Task: estimate the DFT-r2SCAN result for a Zn atom (bonded to 4 O at 1.93 to 2.05 Å) in amorphous Ga-Zn mixed oxide with a molar Ga-to-Zn ratio of 2:1 (quenched sample no. 6, free of defects) (remark: such values missed their lab check; a learned potential made the glass).
Answer: ⁶⁷Zn NQCC (C_Q) 31.9 MHz and EFG asymmetry parameter η 0.20

Q: What does LAK on r2SCAN geometries give for a Zn atom (bonded to 5 O; 3.46 Å from the defect) at interstitial H (charge -1; as H on metal; nearest metals Ga at 1.6 Å, Zn at 2.3 Å, Zn at 2.4 Å, Ga at 2.7 Å and Zn at 3.1 Å) in a-InGaZnO (In:Ga:Zn = 1:3:2) (remark: such values missed their lab check; a learned potential made the glass; usually not the lowest form at this charge)?
A: The ⁶⁷Zn NQCC (C_Q) is -19.1 MHz.

Task: estimate the LAK on r2SCAN geometries result for a Zn atom (bonded to 4 O; 3.11 Å from the defect) at interstitial H (charge -1; as H on metal; nearest metals In at 1.9 Å, In at 2.0 Å, Zn at 2.8 Å, In at 2.9 Å and Zn at 3.1 Å) in amorphous In-Zn mixed oxide with a molar In-to-Zn ratio of 1:2 (remark: such values missed their lab check; a learned potential made the glass; usually not the lowest form at this charge).
Answer: ⁶⁷Zn NQCC (C_Q) 20.9 MHz

Q: What does HSE06 on r2SCAN geometries give for a Zn atom (bonded to 4 O at 1.89 to 2.12 Å) in a-InGaZnO (In:Ga:Zn = 1:3:6) (quenched sample no. 7, free of defects) (remark: such values missed their lab check; a learned potential made the glass)?
A: The ⁶⁷Zn NQCC (C_Q) is -23.1 MHz.

Q: What does LAK on r2SCAN geometries give for a Zn atom (bonded to 4 O; 3.16 Å from the defect) at an O vacancy with one H 2.3 Å away (charge -1; as H on metal; the missing O was bonded to 2 Ga and 1 Zn; the metals nearest to the vacant site are Ga at 1.6 Å, Ga at 1.8 Å, Zn at 2.5 Å, Zn at 2.9 Å and Zn at 3.3 Å) in amorphous Ga-Zn mixed oxide with a molar Ga-to-Zn ratio of 1:5 (remark: such values missed their lab check; a learned potential made the glass; metals trap two of the electrons, and in HSE06 such forms are almost never as stable as charge +1)?
A: The ⁶⁷Zn NQCC (C_Q) is 15.3 MHz.

Q: What does HSE06 on r2SCAN geometries give for a Zn atom (bonded to 3 O; to 4 O without the defect; 1.79 Å from the defect) at an O vacancy (charge 0; the missing O was bonded to 1 Ga and 2 Zn; nearest metals Ga at 1.5 Å, Zn at 1.6 Å, Zn at 1.8 Å, Zn at 2.9 Å and Zn at 3.8 Å) in amorphous Ga-Zn mixed oxide with a molar Ga-to-Zn ratio of 1:1 (remark: such values missed their lab check; a learned potential made the glass)?
A: The ⁶⁷Zn NQCC (C_Q) is -25.1 MHz.

Q: What does LAK on r2SCAN geometries give for a Zn atom (bonded to 4 O; 3.38 Å from the defect) at an O vacancy with one H 2.6 Å away (charge +1; as H on metal; the missing O was bonded to 1 In and 3 Zn; the metals nearest to the vacant site are Zn at 2.4 Å, Zn at 2.6 Å, Zn at 2.7 Å, In at 2.9 Å and Zn at 3.1 Å) in amorphous In-Zn mixed oxide with a molar In-to-Zn ratio of 1:5 (remark: such values missed their lab check; a learned potential made the glass; includes a lasting rearrangement of the glass)?
A: The ⁶⁷Zn NQCC (C_Q) is -21.5 MHz.

Q: What does HSE06 on r2SCAN geometries give for a Zn atom (bonded to 4 O; 3.87 Å from the defect) at an O vacancy (charge 0; the missing O was bonded to 2 In and 2 Zn; nearest metals Zn at 1.4 Å, In at 1.8 Å, Zn at 1.9 Å, In at 2.5 Å and In at 3.5 Å) in a-InGaZnO (In:Ga:Zn = 2:1:3) (remark: such values missed their lab check; a learned potential made the glass)?
A: The ⁶⁷Zn NQCC (C_Q) is 24.5 MHz.

Task: estimate the LAK on r2SCAN geometries result for a Zn atom (bonded to 4 O; 3.70 Å from the defect) at an O vacancy (charge 0; the missing O was bonded to 2 In and 2 Zn; nearest metals Zn at 1.7 Å, In at 1.8 Å, In at 2.1 Å, Zn at 2.3 Å and Zn at 3.0 Å) in amorphous In-Zn mixed oxide with a molar In-to-Zn ratio of 1:1 (remark: such values missed their lab check; a learned potential made the glass).
Answer: ⁶⁷Zn NQCC (C_Q) 23.8 MHz

Q: What does DFT-r2SCAN give for a Zn atom (bonded to 4 O at 1.92 to 2.05 Å) in amorphous Ga-Zn mixed oxide with a molar Ga-to-Zn ratio of 1:2 (quenched sample no. 6, free of defects) (remark: such values missed their lab check; a learned potential made the glass)?
A: The ⁶⁷Zn NQCC (C_Q) is -15.6 MHz and the EFG asymmetry parameter η is 0.56.

Q: What does HSE06 on r2SCAN geometries give for a Zn atom (bonded to 4 O at 1.90 to 2.11 Å) in amorphous phase of InGaZnO4 (3 K/ps quench) (quenched sample no. 6, free of defects) (remark: such values missed their lab check; a learned potential made the glass)?
A: The ⁶⁷Zn NQCC (C_Q) is 25.9 MHz.

Task: estimate the LAK on r2SCAN geometries result for a Zn atom (bonded to 4 O; 3.27 Å from the defect) at interstitial H (charge +1; as a hydroxyl; nearest metals Zn at 2.2 Å, Zn at 2.3 Å, Zn at 2.5 Å, Zn at 2.7 Å and Zn at 2.7 Å) in amorphous In-Zn mixed oxide with a molar In-to-Zn ratio of 1:3 (remark: such values missed their lab check; a learned potential made the glass).
Answer: ⁶⁷Zn NQCC (C_Q) 27.6 MHz

Task: estimate the HSE06 on r2SCAN geometries result for a Zn atom (bonded to 4 O; 3.64 Å from the defect) at an O vacancy (charge +2; the missing O was bonded to 2 Ga and 1 Zn; nearest metals Zn at 2.0 Å, Ga at 2.4 Å, Ga at 3.0 Å, Zn at 3.5 Å and In at 3.6 Å) in amorphous In-Ga-Zn oxide (In:Ga:Zn = 1:4:1) (remark: such values missed their lab check; a learned potential made the glass).
Answer: ⁶⁷Zn NQCC (C_Q) 40.3 MHz

Task: estimate the HSE06 on r2SCAN geometries result for a Zn atom (bonded to 4 O at 1.88 to 2.08 Å) in a-InGaZnO (In:Ga:Zn = 2:3:1) (quenched sample no. 8, free of defects) (remark: such values missed their lab check; a learned potential made the glass).
Answer: ⁶⁷Zn NQCC (C_Q) 23.6 MHz

Task: estimate the LAK on r2SCAN geometries result for a Zn atom (neighbours O at 1.93, 1.96, 2.02 and 2.07 Å; nearest metal Zn at 3.00 Å; 3.52 Å from the defect) at interstitial H (charge +1; as a hydroxyl; nearest metals Zn at 2.4 Å, Ga at 2.4 Å, In at 2.4 Å, In at 2.5 Å and Zn at 2.6 Å) in a-InGaZnO (In:Ga:Zn = 5:1:3) (remark: such values missed their lab check; a learned potential made the glass; the sign means little, as η is near 1).
Answer: ⁶⁷Zn NQCC (C_Q) -26.1 MHz and EFG asymmetry parameter η 0.91

Q: What does HSE06 on r2SCAN geometries give for a Zn atom (bonded to 4 O at 1.93 to 2.08 Å) in a-InGaZnO (In:Ga:Zn = 1:1:4) (quenched sample no. 5, free of defects) (remark: such values missed their lab check; a learned potential made the glass)?
A: The ⁶⁷Zn NQCC (C_Q) is -17.6 MHz.

Task: estimate the HSE06 on r2SCAN geometries result for a Zn atom (bonded to 4 O; 3.27 Å from the defect) at an O vacancy holding two H (charge 0; as two H on metals; the missing O was bonded to 1 In, 1 Ga and 1 Zn; nearest metals Ga at 1.7 Å, Zn at 2.1 Å, In at 2.2 Å, Zn at 3.4 Å and Ga at 3.5 Å) in a-InGaZnO (In:Ga:Zn = 2:1:2) (remark: such values missed their lab check; a learned potential made the glass).
Answer: ⁶⁷Zn NQCC (C_Q) -21.1 MHz